TiGaSi (Cmcm, No. 63), at 12 GPa by PBEsol+DMFT → max. long-lived d moment (PM state) 0.111 Bohr magnetons, highest instantaneous on-site magnetic moment of the d electrons 1.635 Bohr magnetons, m*/m_band 1.116
B31 NiSi by PBEsol+DMFT → max. long-lived d moment (PM state) 0.000 Bohr magnetons, highest instantaneous on-site magnetic moment of the d electrons 0.973 Bohr magnetons, m*/m_band 1.105
Ni₂ZnSb (Fm3̄m, No. 225) by PBEsol+DMFT → max. long-lived d moment (PM state) 0.025 Bohr magnetons, highest instantaneous on-site magnetic moment of the d electrons 0.891 Bohr magnetons, m*/m_band 1.190
Ba₂V₃O₉ (P2₁, No. 4) by PBEsol+DMFT → max. long-lived d moment (PM state) 0.995 Bohr magnetons, highest instantaneous on-site magnetic moment of the d electrons 1.578 Bohr magnetons
Ti₂PtPdGa₂ (P6̄m2, No. 187) by PBEsol+DMFT → max. long-lived d moment (PM state) 0.226 Bohr magnetons, highest instantaneous on-site magnetic moment of the d electrons 1.620 Bohr magnetons, m*/m_band 1.211
FeS (P4/nmm, No. 129), +2% uniaxial strain along [100], other dimensions held by PBEsol+DMFT → max. long-lived d moment (PM state) 0.289 Bohr magnetons, highest instantaneous on-site magnetic moment of the d electrons 1.819 Bohr magnetons, m*/m_band 1.442
TaCrC (P3m1), -0.75% biaxial strain in the (11-20) plane by PBEsol+DMFT → max. long-lived d moment (PM state) 0.196 Bohr magnetons, highest instantaneous on-site magnetic moment of the d electrons 1.932 Bohr magnetons, m*/m_band 1.227
NiAuIn (F4̄3m, No. 216) by PBEsol+DMFT → max. long-lived d moment (PM state) 0.081 Bohr magnetons, highest instantaneous on-site magnetic moment of the d electrons 0.959 Bohr magnetons, m*/m_band 1.293
FeZn (Pm3̄m, No. 221) by PBEsol+DMFT → max. long-lived d moment (PM state) 1.871 Bohr magnetons, highest instantaneous on-site magnetic moment of the d electrons 2.307 Bohr magnetons, m*/m_band 4.220
PdNi2InSb (P3m1), at 7.5 GPa by PBEsol+DMFT → max. long-lived d moment (PM state) 0.082 Bohr magnetons, highest instantaneous on-site magnetic moment of the d electrons 0.971 Bohr magnetons, m*/m_band 1.229
TiIrMgAl (F4̄3m, No. 216) by PBEsol+DMFT → max. long-lived d moment (PM state) 0.054 Bohr magnetons, highest instantaneous on-site magnetic moment of the d electrons 1.636 Bohr magnetons
infinite-layer LaNiO₂, -1.6% biaxial strain in the (001) plane by PBEsol+DMFT → max. long-lived d moment (PM state) 0.683 Bohr magnetons, highest instantaneous on-site magnetic moment of the d electrons 1.082 Bohr magnetons, m*/m_band 7.223
Sr₂YScNi₄Zn₂ (C222, No. 21) by PBEsol+DMFT → max. long-lived d moment (PM state) 0.038 Bohr magnetons, highest instantaneous on-site magnetic moment of the d electrons 0.936 Bohr magnetons, m*/m_band 1.115
Mo (Fd3̄m, No. 227) by PBEsol+DMFT → max. long-lived d moment (PM state) 0.318 Bohr magnetons, highest instantaneous on-site magnetic moment of the d electrons 1.866 Bohr magnetons, m*/m_band 1.179
Y₆Al₂CrN₃ (C2/m, No. 12) by PBEsol+DMFT (remark: not the ground state) → max. long-lived d moment (PM state) 4.609 Bohr magnetons, highest instantaneous on-site magnetic moment of the d electrons 4.660 Bohr magnetons
BaRhSiO₆ (P312, No. 149) by PBEsol+DMFT → max. long-lived d moment (PM state) 0.733 Bohr magnetons, highest instantaneous on-site magnetic moment of the d electrons 1.666 Bohr magnetons, m*/m_band 1.466
MnCd₃Se₄ (P4̄2m, No. 111), on the lattice of MnHg3Se4 by PBEsol+DMFT → max. long-lived d moment (PM state) 4.822 Bohr magnetons, highest instantaneous on-site magnetic moment of the d electrons 4.841 Bohr magnetons
Ag₂RuBr₆ (R3̄, No. 148) by PBEsol+DMFT → max. long-lived d moment (PM state) 1.598 Bohr magnetons, highest instantaneous on-site magnetic moment of the d electrons 2.049 Bohr magnetons
MnCo₅P (P4/mmm, No. 123) by PBEsol+DMFT → max. long-lived d moment (PM state) 1.331 Bohr magnetons, highest instantaneous on-site magnetic moment of the d electrons 2.418 Bohr magnetons, m*/m_band 1.969
NbAl (P4/nmm) by PBEsol+DMFT → max. long-lived d moment (PM state) 0.113 Bohr magnetons, highest instantaneous on-site magnetic moment of the d electrons 1.744 Bohr magnetons, m*/m_band 1.082
HfFe5S6 (P-31m) by PBEsol+DMFT (remark: not the ground state) → max. long-lived d moment (PM state) 2.582 Bohr magnetons, highest instantaneous on-site magnetic moment of the d electrons 2.778 Bohr magnetons
Sc₂TiC₂ (C2/c, No. 15) by PBEsol+DMFT → max. long-lived d moment (PM state) 0.083 Bohr magnetons, highest instantaneous on-site magnetic moment of the d electrons 1.508 Bohr magnetons, m*/m_band 1.028
TaMo₂S₅Se (P3m1, No. 156) by PBEsol+DMFT → max. long-lived d moment (PM state) 0.000 Bohr magnetons, highest instantaneous on-site magnetic moment of the d electrons 1.756 Bohr magnetons, m*/m_band 1.010
NiTeSe (P3m1, No. 156), on the lattice of PdTeSe by PBEsol+DMFT → max. long-lived d moment (PM state) 0.080 Bohr magnetons, highest instantaneous on-site magnetic moment of the d electrons 1.047 Bohr magnetons, m*/m_band 1.179
ScZrRuZn (F4̄3m, No. 216) by PBEsol+DMFT → max. long-lived d moment (PM state) 0.095 Bohr magnetons, highest instantaneous on-site magnetic moment of the d electrons 1.467 Bohr magnetons, m*/m_band 1.044
Ag₂In₄Ni₂Bi₃Sb (C2, No. 5) by PBEsol+DMFT → max. long-lived d moment (PM state) 0.069 Bohr magnetons, highest instantaneous on-site magnetic moment of the d electrons 0.972 Bohr magnetons, m*/m_band 1.153
Hf₂TiN₂ (R3̄m, No. 166) by PBEsol+DMFT → max. long-lived d moment (PM state) 0.064 Bohr magnetons, highest instantaneous on-site magnetic moment of the d electrons 1.406 Bohr magnetons, m*/m_band 1.051
VAu4 (Fmmm) by PBEsol+DMFT → max. long-lived d moment (PM state) 1.553 Bohr magnetons, highest instantaneous on-site magnetic moment of the d electrons 2.431 Bohr magnetons, m*/m_band 2.348
SrLaNi₂N₂ (P4̄m2, No. 115) by PBEsol+DMFT → max. long-lived d moment (PM state) 0.166 Bohr magnetons, highest instantaneous on-site magnetic moment of the d electrons 0.973 Bohr magnetons, m*/m_band 1.429
rutile-type RuO₂, +0.5% uniaxial strain along [100] by PBEsol+DMFT → max. long-lived d moment (PM state) 0.663 Bohr magnetons, highest instantaneous on-site magnetic moment of the d electrons 1.665 Bohr magnetons, m*/m_band 1.692
NbRhCo₄ (F4̄3m, No. 216) by PBEsol+DMFT → max. long-lived d moment (PM state) 0.634 Bohr magnetons, highest instantaneous on-site magnetic moment of the d electrons 1.749 Bohr magnetons, m*/m_band 1.879
MnInGaTe₄ (I4̄, No. 82), on the lattice of MgInGaTe4 by PBEsol+DMFT → max. long-lived d moment (PM state) 4.774 Bohr magnetons, highest instantaneous on-site magnetic moment of the d electrons 4.799 Bohr magnetons